DFT results

Calculations on the point defect Ba_Zr in baddeleyite (ZrO2) (charge -1, spin 1/2, about C1 symmetry, nucleus: Zr with 7 O at 2.05 to 2.23 Å, 2.19 Å from the atom with the most spin) with PBEsol on HSE06 geometries (remark: this charge is never the stable one) yield a quadrupole coupling eQVzz/h of ⁹¹Zr of 21.8 MHz and a net spin on the atom (in its Voronoi cell) of -0.005 electrons.